{"compound": "tetragonal K2TeCl4", "space_group": "I4/mmm, tetragonal", "method": "BEEF-vdW", "elastic stiffness coefficient c13 [GPa]": 5.16, "elastic stiffness coefficient c33 [GPa]": 21.23, "elastic stiffness coefficient c44 [GPa]": 3.94, "isotropic Poisson ratio (VRH)": 0.296, "longitudinal acoustic velocity (polycrystalline average) [km/s]": 2.866, "isotropic aggregate VS [km/s]": 1.542}
{"compound": "rhombohedral VSr3PO8", "space_group": "R3m, rhombohedral", "method": "HSE", "elastic stiffness coefficient c13 [GPa]": 57.39, "elastic stiffness coefficient c33 [GPa]": 190.8, "elastic stiffness coefficient c44 [GPa]": 32.81, "isotropic Poisson ratio (VRH)": 0.312, "longitudinal acoustic velocity (polycrystalline average) [km/s]": 5.540, "isotropic aggregate VS [km/s]": 2.895}
{"compound": "rhombohedral LaCl2I", "space_group": "R-3m, rhombohedral", "method": "vdW-DF-cx", "elastic stiffness coefficient c13 [GPa]": 9.36, "elastic stiffness coefficient c33 [GPa]": 22.31, "elastic stiffness coefficient c44 [GPa]": 10.01, "isotropic Poisson ratio (VRH)": 0.336}
{"compound": "BeZn4Te5", "space_group": "R3m", "method": "GGA-PBEsol", "elastic stiffness coefficient c13 [GPa]": 29.42, "elastic stiffness coefficient c33 [GPa]": 100.8, "elastic stiffness coefficient c44 [GPa]": 23.08, "isotropic Poisson ratio (VRH)": 0.285, "longitudinal acoustic velocity (polycrystalline average) [km/s]": 3.924, "isotropic aggregate VS [km/s]": 2.151}
{"compound": "tetragonal GaZn2LiO4", "space_group": "I-42m, tetragonal", "method": "GGA-PBEsol", "elastic stiffness coefficient c13 [GPa]": 105.1, "elastic stiffness coefficient c33 [GPa]": 151.4, "elastic stiffness coefficient c44 [GPa]": 70.93, "isotropic Poisson ratio (VRH)": 0.337, "longitudinal acoustic velocity (polycrystalline average) [km/s]": 5.868, "isotropic aggregate VS [km/s]": 2.913}
{"compound": "hexagonal Na2K4PSb", "space_group": "P-6m2, hexagonal", "method": "GGA-PBEsol", "elastic stiffness coefficient c13 [GPa]": 7.63, "elastic stiffness coefficient c33 [GPa]": 30.38, "elastic stiffness coefficient c44 [GPa]": 8.92, "isotropic Poisson ratio (VRH)": 0.246, "longitudinal acoustic velocity (polycrystalline average) [km/s]": 3.704, "isotropic aggregate VS [km/s]": 2.150}
{"compound": "rhombohedral SnPbSc2O6", "space_group": "R3, rhombohedral", "method": "SG4", "elastic stiffness coefficient c13 [GPa]": 93.70, "elastic stiffness coefficient c33 [GPa]": 195.9, "elastic stiffness coefficient c44 [GPa]": 55.23, "isotropic Poisson ratio (VRH)": 0.322, "longitudinal acoustic velocity (polycrystalline average) [km/s]": 5.854, "isotropic aggregate VS [km/s]": 3.003}
{"compound": "tetragonal Ga3BP4", "space_group": "P-4m2, tetragonal", "method": "LDA", "elastic stiffness coefficient c13 [GPa]": 75.15, "elastic stiffness coefficient c33 [GPa]": 182.8, "elastic stiffness coefficient c44 [GPa]": 76.18, "isotropic Poisson ratio (VRH)": 0.254, "Vickers hardness (empirical model) [GPa]": 9.448, "longitudinal acoustic velocity (polycrystalline average) [km/s]": 6.856}
{"compound": "tetragonal Ag2SrO2", "space_group": "I4_1/amd, tetragonal", "method": "GGA-PBEsol", "elastic stiffness coefficient c13 [GPa]": 73.92, "elastic stiffness coefficient c33 [GPa]": 223.6, "isotropic Poisson ratio (VRH)": 0.416}
{"compound": "LiRhS2", "space_group": "P-3m1", "method": "GGA-PBEsol", "elastic stiffness coefficient c13 [GPa]": 41.21, "elastic stiffness coefficient c33 [GPa]": 86.18, "elastic stiffness coefficient c44 [GPa]": 32.56, "isotropic Poisson ratio (VRH)": 0.269, "longitudinal acoustic velocity (polycrystalline average) [km/s]": 5.257, "isotropic aggregate VS [km/s]": 2.955}
{"compound": "tetragonal AgPtEuGe2", "space_group": "I-4m2, tetragonal", "method": "GGA-PBEsol", "remark": "not the ground state", "elastic stiffness coefficient c13 [GPa]": 87.04, "elastic stiffness coefficient c33 [GPa]": 157.2, "elastic stiffness coefficient c44 [GPa]": 43.52, "highest spin moment of any atom [Bohr magnetons]": 6.727, "isotropic Poisson ratio (VRH)": 0.338, "longitudinal acoustic velocity (polycrystalline average) [km/s]": 3.759}
{"compound": "trigonal VMnInH6", "space_group": "P312, trigonal", "method": "GGA-PBEsol", "elastic stiffness coefficient c13 [GPa]": 27.50, "elastic stiffness coefficient c33 [GPa]": 70.65, "elastic stiffness coefficient c44 [GPa]": 13.07, "highest spin moment of any atom [Bohr magnetons]": 0.812, "isotropic Poisson ratio (VRH)": 0.375, "longitudinal acoustic velocity (polycrystalline average) [km/s]": 3.958}
{"compound": "trigonal Ta2BaS6", "space_group": "P-31m, trigonal", "method": "HSE12s", "elastic stiffness coefficient c13 [GPa]": 27.23, "elastic stiffness coefficient c33 [GPa]": 36.65, "elastic stiffness coefficient c44 [GPa]": 12.22, "isotropic Poisson ratio (VRH)": 0.354, "longitudinal acoustic velocity (polycrystalline average) [km/s]": 3.534, "isotropic aggregate VS [km/s]": 1.681}
{"compound": "tetragonal Li2RbCsSe2", "space_group": "P4mm, tetragonal", "method": "GGA-PBEsol", "elastic stiffness coefficient c13 [GPa]": 13.95, "elastic stiffness coefficient c33 [GPa]": 28.35, "elastic stiffness coefficient c44 [GPa]": 9.72, "isotropic Poisson ratio (VRH)": 0.248, "longitudinal acoustic velocity (polycrystalline average) [km/s]": 3.080, "isotropic aggregate VS [km/s]": 1.784}
{"compound": "tetragonal AlInIr2", "space_group": "P4/mmm, tetragonal", "method": "GGA-PBEsol", "elastic stiffness coefficient c13 [GPa]": 179.3, "elastic stiffness coefficient c33 [GPa]": 280.8, "elastic stiffness coefficient c44 [GPa]": 98.42, "isotropic Poisson ratio (VRH)": 0.318, "longitudinal acoustic velocity (polycrystalline average) [km/s]": 4.825, "isotropic aggregate VS [km/s]": 2.494}
{"compound": "BaSrCd2O2S2", "space_group": "P3m1", "method": "GGA-PBEsol", "elastic stiffness coefficient c13 [GPa]": 44.94, "elastic stiffness coefficient c33 [GPa]": 71.22, "elastic stiffness coefficient c44 [GPa]": 25.32, "isotropic Poisson ratio (VRH)": 0.329, "longitudinal acoustic velocity (polycrystalline average) [km/s]": 4.205, "isotropic aggregate VS [km/s]": 2.121}